PBEsol run on monoclinic Mg3Zn3Te2Se4 (Cm) finished: K0 = 50 GPa
MACE-MPA-0 (machine-learned potential) run on orthorhombic AgCuAl (Imm2) finished: K0 = 98 GPa
PBEsol run on orthorhombic SnGeTi2O8 (Pmmm) finished: K0 = 217 GPa
PET-MAD-S 1.6 (machine-learned potential) run on cubic Cs4Sn3PbI12 (Im-3m) finished: K0 = 15 GPa
PET-OMat-S (machine-learned potential) run on trigonal Ga6P5N (P31m) finished: K0 = 84 GPa
GFN1-xTB (tight binding) run on Al5InP3As3 (Cm) finished: K0 = 66 GPa
PBE run on monoclinic In2AlN3 (Cm) finished: K0 = 142 GPa
SevenNet-l3i5 (machine-learned potential) run on Hf2ZrTaSi8 (C222) finished: K0 = 141 GPa
LDA run on cubic W (tungsten) (Im-3m) finished: K0 = 336 GPa; vs measured: bulk modulus 300 GPa (bcc, single crystal, 298 K, derived from measured single-crystal elastic constants)
PBE run on PdAu (Pm-3m) finished: K0 = 149 GPa
PBEsol run on cubic AlGa3P4 (P-43m) finished: K0 = 85 GPa
PBEsol run on orthorhombic HgZn2S2Se (Imm2) finished: K0 = 68 GPa